Simulation summary

[PET-OMAD-S (machine-learned potential)] Cd3Zn5S2Te6 (Cm, #8), cadmium-site gold (next to 1 S and 3 Te), 1/6 substitution: substitutional energy = 1.24 eV
[DFT-r2SCAN] ordered Rb0.5K0.5Cl2 (P-1, #2) (remark: doubtful: it includes the strain energy of another functional's geometry): E_f = -1.53 eV per atom
[DFT-HSE06] Sc5Sb3S (P63/mcm, #193), scandium-site indium (8-fold site), dopant: In, 10%: DOS within ~0.4 eV of EF = 0.530 states/eV per atom
[DFT-r2SCAN] Sc3Zn9Al2 (C2/m), Nb substituting for Sc (12-fold site), 1 in 6: substitutional energy = 1.61 eV
[DFT-HSE06] H4CuBO4Cl (P4/n), neutral Cu vacancy, 44-atom cell, from the pure elements (remark: doubtful: it includes the strain energy of another functional's geometry): formation enthalpy = 5.80 eV
[DFT-HSE06] HgZn4SeTe4 (R3m), (11-20) surface, 8.6 Å film: computed minimum direct band gap = 2.191 eV
[DFT-PBEsol] CdZn5SSe5 (P3m1, #156), neutral missing zinc atom (site 5 of 5), vs. pure elements, 36 atoms/cell: formation enthalpy = 3.44 eV
[DFT-HSE06] LaRhGe(001) surface (C2/m, #12), slab thickness = 5.2 Å: DOS within ~0.2 eV of EF = 0.599 states/eV per atom
[DFT-r2SCAN] BaSrPtZn (R3m), (11-20) surface, 8.9 Å film: ⟨dNN⟩ = 2.803 Å, geometric slab thickness excluding atomic radii = 6.940 Å, minimum distance between any two atoms = 2.476 Å
[DFT-r2SCAN] In2Si2O7 (Fd-3m), Cu substituting for Si, 1 in 8: lattice parameter along the a axis = 9.477 Å, doped-site bond distance d_avg, averaged over the 6 nearest neighbours = 1.926 Å, lattice volume change on a per-atom basis = 1.428 %
[DFT-r2SCAN] HfIrIn(10-10) surface (P-62m, #189), slab thickness = 8.8 Å: E_vac − EF = 4.23 eV
[DFT (LDA)] Sn2BiTaO6 (R3, #146), tin-site gallium (site 2 of 2), 1/8 substitution (remark: doubtful: it includes the strain energy of another functional's geometry): substitutional energy = 0.81 eV
[DFT-HSE06] Mg2RuH6(111) surface (Fm-3m, #225), slab thickness = 15.2 Å: geometric slab thickness excluding atomic radii = 13.49 Å, minimum distance between any two atoms = 1.668 Å
[DFT-r2SCAN] Ag2CrO2 (P-3m1, #164), neutral missing chromium atom, periodic cell with 35 atoms: mean outward displacement of first-shell atoms from the defect site = 0.229 Å, largest displacement of a host atom = 0.250 Å
[HISS] Ta8V(100) surface (I4/mmm, #139), slab thickness = 9.7 Å: DOS within ~0.2 eV of EF = 0.674 states/eV per atom
[DFT-PBEsol] HfO2 (Pca21, #29), oxygen-site silicon (3-fold site), 1/16 substitution: computed energy gap between occupied and unoccupied states = 1.716 eV
[DFT-PBEsol] ZrMoO4(100) surface (Cmmm, #65), slab thickness = 13.4 Å: surface energy = 1.05 J m⁻²
[DFT-HSE06] Ta3Mo13 (Amm2), Sc substituting for Ta (site 1 of 2), 1 in 6: DOS within ~0.4 eV of EF = 0.420 states/eV per atom
[r²SCAN+rVV10] ZrSe3 (P21/m), Mo substituting for Zr, 1 in 12 (remark: doubtful: the moment doesn't fit the electron count, so bands are partly filled on this k-mesh): M_tot per cell = 1.269 μB, maximum site-projected spin moment = 0.910 μB
[DFT-PBEsol] RhPt8Al2 (C2/m, #12): lowest zone-center optical phonon frequency (negative if imaginary) = 70.31 1/cm
[BLYP] Mg3S2Se (Cc, #9), neutral selenium-on-magnesium antisite defect (site 1 of 3), vs. pure elements, 48 atoms/cell (remark: doubtful: it includes the strain energy of another functional's geometry): formation enthalpy = 5.07 eV
[DFT-PBEsol] ZrVPt6 (P4/mmm, #123), neutral missing vanadium atom, periodic cell with 32 atoms: DOS within ~0.4 eV of EF = 0.745 states/eV per atom, spin polarization around the Fermi energy = 29.16 %, M_tot per cell = 1.353 μB, maximum site-projected spin moment = 0.794 μB
[DFT-PBEsol] SrNiAl2(11-20) surface (R-3m, #166), slab thickness = 6.3 Å: surface energy = 1.19 J m⁻²
[DFT (LDA)] Ga2BAs2Sb(100) surface (Imm2, #44), slab thickness = 9.7 Å: computed minimum direct band gap = 0.949 eV
[r²SCAN+SOC] Sr2Pd3P3 (Immm, #71) (remark: doubtful: it includes the strain energy of another functional's geometry): E_f = -1.01 eV per atom
[DFT-r2SCAN] Ag2CdSiTe4 (I-42m, #121): me* = 0.09 m_e
[PET-OMat-S (machine-learned potential)] Na2BeGeAs2 (P3m1), neutral As vacancy (next to 3 Ge), 54-atom cell, from the pure elements: formation enthalpy = 1.91 eV
[DFT-HSE06] SrCa4S5 (C2/m), (010) surface, 8.1 Å film: ionisation energy = 5.04 eV
[r²SCAN+SOC] V4ZnGeC2 (P-6m2, #187): DOS within ~0.4 eV of EF = 0.631 states/eV per atom
[PET-OMAD-S+D3(BJ) (machine-learned potential)] InGa2B2P5(11-20) surface (R3m, #160), slab thickness = 3.6 Å: surface energy = 0.77 J m⁻²
[DFT (LDA)] CaLa2CSn (P2/m, #10), tin-site indium, 1/6 substitution: DOS within ~0.4 eV of EF = 0.536 states/eV per atom
[DFT-PBEsol] Ba3Pd7In2(100) surface (C2/m, #12), slab thickness = 14.0 Å: DOS within ~0.2 eV of EF = 0.483 states/eV per atom